Simulation summary

At the SCAN+rVV10 level, Tl substituting for Al (next to 5 Al) in BaRhAl6 [P4/mmm] (1 in 24) (remark: doubtful: it includes the strain energy of another functional's geometry) shows a substitution energy of -0.16 eV.
According to PBEsol, substitutional C on the B site in B$_{2}$GaRh$_{5}$Sc$_{2}$ [P4/mbm] (1-in-8 replacement) has a substitution energy of 1.95 eV.
At the WC level, substitutional Ti on the In site (11-fold site) in In$_{3}$Pd$_{2}$ [P-3m1] (16.7% Ti doping) shows a density of states within about 0.4 eV of the Fermi level of 0.447 states/eV per atom.
According to r2SCAN+D3(BJ), a neutral Al monovacancy in AlCu$_{7}$ [Fm-3m] (Al-rich limit, 32-atom supercell) has a formation energy of 2.22 eV.
According to HSE06, a neutral Nb vacancy in Nb3W [R-3m] (32-atom cell) has a density of states within about 0.4 eV of the Fermi level of 0.865 states/eV per atom.
At the r2SCAN level, AgIn$_{5}$La [P4/mmm] shows a lattice constant a of 4.874 Å and a lattice constant c of 7.612 Å.
At the r2SCAN level, a neutral Si monovacancy in ordered Ge$_{0.875}$Si$_{0.125}$ [Pm] (32 atoms per supercell) shows a mean outward shift of the defect site's first shell of neighbours of -0.261 Å and a largest shift of a host atom of 0.346 Å.
According to LDA, a neutral Rh monovacancy in Ni$_{4}$RhTa [F-43m] (24 atoms per supercell) has a density of states within about 0.4 eV of the Fermi level of 1.065 states/eV per atom.
According to PET-OMat-S (machine-learned potential), InSnSr$_{2}$(1 1 0) surface [Fm-3m] (8.5 Å thick) has a surface energy of 0.40 J/m².
According to AM05, substitutional As on the P site (3-fold site) in BaP$_{3}$ [C2/m] (1-in-24 replacement) (remark: doubtful: it includes the strain energy of another functional's geometry) has a substitution energy of 0.35 eV.
According to M06-SX, a neutral H monovacancy in H$_{6}$K$_{2}$O$_{6}$Sn [R-3] (60 atoms per supercell) has a calculated widest gap near the Fermi level of 4.084 eV, a calculated gap between filled and empty levels of 4.084 eV, a net spin moment of the cell of 1 μB and a largest spin moment on one atom of 0.767 μB.
At the LDA level, substitutional I on the S site (site 2 of 2) in CS$_{2}$SeY$_{4}$ [P2/m] (1-in-8 replacement) (remark: doubtful: it includes the strain energy of another functional's geometry) shows a substitution energy of 1.76 eV.
According to HISS, a neutral interstitial Li atom in FeLa$_{2}$O$_{6}$Sc [P-1] (30 atoms per supercell) (remark: not the ground state; doubtful) has a calculated widest gap near the Fermi level of 1.579 eV.
At the r2SCAN level, a neutral Zr monovacancy in a sheet of SeTeZr (36 atoms per supercell, pure elements as reference) shows a formation energy of 5.00 eV.
At the HSE06 level, substitutional Ca on the K site in Ag$_{2}$K$_{2}$Se$_{4}$Ti [C222] (1-in-8 replacement) shows a calculated widest gap near the Fermi level of 1.221 eV, a calculated gap between filled and empty levels of 0.514 eV, a net spin moment of the cell of 1 μB and a largest spin moment on one atom of 0.426 μB.
At the BLYP level, substitutional Zr on the Ta site in HfN$_{6}$Nb$_{3}$Ta$_{2}$ [P-6m2] (1-in-8 replacement) shows a density of states within about 0.4 eV of the Fermi level of 0.248 states/eV per atom.